First-principles data

YRu2GeC (space group Cmcm, #63), neutral interstitial C, 30-atom supercell, referenced to the pure elements by r²SCAN -> E_f 1.61 eV
Hf4SbAs2P (space group P-6m2), Bi substituting for Sb, 1 in 4 by r²SCAN -> lattice parameter along the a axis 3.808 angstrom, cell length c 12.97 angstrom, average distance from the dopant site to its 6 nearest neighbors 2.965 angstrom, volume change per atom 0.438 %
Co5Pt6Cu (space group Cmmm), (010) surface, 17.1 Å film by r²SCAN -> WF 5.07 eV
CuAu-ordered CuInS2 (space group P-4m2), Ga substituting for In, 1 in 8 by PBEsol -> substitution energy -0.35 eV
Mo2C (space group R-3m, #166), (11-20) surface, 8.9 Å thick layer by r²SCAN -> calculated band-gap energy 0.00 eV [measured: bulk Mo2C (hexagonal, L'3 type, P63/mmc): band gap = 0 eV (a metal, no gap)]
Ti3InS6 (space group R-3, #148), Al-on-In substitution, site fraction 1/4 by PBEsol -> substitution energy -0.04 eV
Sc2Pd4Zn3 (space group C2/m, #12) by PET-OMat-S (machine-learned potential) -> ΔH_f -0.71 eV atom⁻¹
Ir2RhPt (space group P4/mmm, #123), neutral Pt antisite on the Rh site, 32-atom supercell, referenced to the pure elements by BEEF-vdW (remark: doubtful: it includes the strain energy of another functional's geometry) -> E_f 0.38 eV
Nb2MoCrN4 (space group Pm, #6), neutral N-site vacancy (next to 3 Cr and 3 Nb), 32 atoms/cell by BEEF-vdW -> average DOS within approximately ±0.4 eV of the Fermi level 0.404 states/eV per atom, spin polarization near the Fermi level 3.19 %, net spin magnetisation per cell 0.298 μB, largest atomic spin magnetic moment 2.416 μB
Sr2Ca2Bi2S (space group I4/mmm, #139) by r2SCAN+SOC (remark: doubtful: it includes the strain energy of another functional's geometry) -> ΔH_f -1.48 eV atom⁻¹
Ta4N5 (space group I4/m), Y substituting for Ta, 1 in 16 by HSE06 (remark: doubtful: it includes the strain energy of another functional's geometry) -> substitution energy -0.27 eV
Y10Sn3As3 (space group P-62m, #189), neutral interstitial O, 32 atoms/cell by PBEsol -> average DOS within approximately ±0.4 eV of the Fermi level 0.690 states/eV per atom
Ca6VS8 (space group Fm-3m, #225) by PBEsol -> ΔH_f -1.88 eV atom⁻¹
La4SbSe2S (space group Imma) by PBEsol -> bulk modulus 73 GPa
In2Al3P3Sb2 (space group R3m, #160) by HSE06 -> calculated max. energy gap near E_F 0.318 eV, calculated E_gap (HOMO-LUMO) 0.318 eV
NbRu3Ge2 (space group P4/mmm, #123), (110) surface, 4.2 Å thick layer by PBEsol -> surface formation energy 1.89 J/m^2
fergusonite YNbO4 (space group C2/c, #15), Pd-on-Nb substitution, site fraction 1/8 by vdW-DF-C09 (remark: doubtful: it includes the strain energy of another functional's geometry) -> substitution energy 10.57 eV
scheelite-type SrMoO4, Ag-on-Sr substitution, site fraction 1/4 by mBJ -> net spin magnetisation per cell 1 μB, largest atomic spin magnetic moment 0.541 μB
BaMnFeP2, (100) film, about 8 Å thick, with V for the outermost Mn by vdW-DF2 -> average DOS within approximately ±0.2 eV of the Fermi level 0.665 states/eV per atom, spin polarization near the Fermi level -22.28 %, largest atomic spin magnetic moment 1.947 μB
ordered GeSe0.25Te0.75 (space group Pm, #6), neutral Te-site vacancy (site 2 of 2), 32-atom supercell, referenced to the pure elements by GAM (remark: doubtful: it includes the strain energy of another functional's geometry) -> E_f 1.06 eV
CsAuTe2Se (space group C2/c) by PBEsol -> electron band mass 0.17 m₀
CdHg2S3 (space group C2, #5), Zn-on-Hg substitution, site fraction 1/8 by BEEF-vdW -> substitution energy -0.95 eV
C54 RuAl2, Sb-on-Ru substitution, site fraction 1/8 by LDA (remark: doubtful: it includes the strain energy of another functional's geometry) -> substitution energy 5.62 eV
MoP (space group I41md, #109) by PET-MAD-S 1.6 (machine-learned potential) -> ΔH_f -0.66 eV atom⁻¹